Simulation summary

[Bi(C6H4O2)(OH)(H2O)2] in aqueous solution, roughly square pyramidal, singlet, ligand bound by 2 phenolic O; ligand, in any protonation state: catecholate
functional: ωB97M-V/SMD//B3LYP-D4 with no outer waters
IAO partial charge of Bi: 1.70 e
IAO charge on the catecholate ligand: -1.30 e
hydroxide ligand IAO charge: -0.58 e
mean IAO fragment charge per aquo ligand: 0.09 e
most positive H atomic charge (IAO): 0.424 e

[Bi(C2H3O2)2(H2O)5]⁺ in aqueous solution, distorted dodecahedral, singlet, ligand bound by 3 carboxyl O; ligand, in any protonation state: acetate
functional: ωB97M-V/SMD//B3LYP-D4 with no outer waters
IAO partial charge of Bi: 1.77 e
mean intrinsic atomic orbital charge per acetate ligand: -0.61 e
mean IAO fragment charge per aquo ligand: 0.09 e
most positive H atomic charge (IAO): 0.427 e